{"formula": "Ti3O", "sg": "#163", "xc": "DFT-PBEsol", "resistivity of a square wire of width 8 nm at 300 K [μΩ cm]": 72.3}
{"formula": "kesterite Cu2BeSnS4", "xc": "DFT-HSE06", "magnetic moment per atom [μB per atom]": 0.0}
{"formula": "β-KSiH3", "sg": "Pnma", "xc": "the Bethe-Salpeter equation (on r2SCAN's bands)", "BSE binding energy of the lowest singlet exciton [eV]": 0.591, "energy of the lowest singlet exciton relative to the lowest triplet [meV]": 535.0, "oscillator strength f of the lowest-energy bright exciton, maximized over light polarization [per nm³]": 9.0, "first bright exciton's total oscillator strength [per nm³]": 2.99, "offset above S_1 of the lowest singlet exciton that is not optically dark [meV]": 18, "energy of the first bright exciton relative to the lowest singlet exciton [meV]": 18}
{"formula": "CaTbPt6", "sg": "#123", "xc": "DFT-r2SCAN", "shear modulus G [GPa]": 68, "Young's modulus (Y) [GPa]": 181}